Computed values

monoclinic Au3CuO8Rb4 (Cm, No. 8), under 1.5 GPa by r2SCAN meta-GGA (remark: doubtful) -> mh* (harmonic average over directions) 2.354 m₀
orthorhombic AuBa (Pnma, No. 62) by WC -> DOS near EF (about ±0.2 eV) 0.637 states/eV per atom
monoclinic Pb3SSe2SnTe (C2/m, No. 12) by DFT (PBEsol) -> average volume per atom 28.4 Å^3/atom
trigonal As2O6Ra (P-31m, No. 162) by DFT (PBEsol) -> calculated direct gap Eg,dir 3.538 eV
Hg4SSe2Te (R3m), -0.75% biaxial strain in the (10-10) plane by HSE06 hybrid DFT -> calculated band gap 0.00 eV
orthorhombic CoFe3Ni7Pt (Pmmm, No. 47), -1% equibiaxial strain in (001) by MACE-MPA-0 (machine-learned potential) -> E(ε) − E(0) 2.114 meV/atom, mean biaxial stress (tension positive) -2.973 GPa
trigonal ordered Sr0.25Ca0.75Cu (P3m1, No. 156) by r2SCAN meta-GGA -> average volume per atom 27.6 Å^3/atom
BaPbCl4 (P4/mmm) by GAM -> elastic constant C44 -1.12 GPa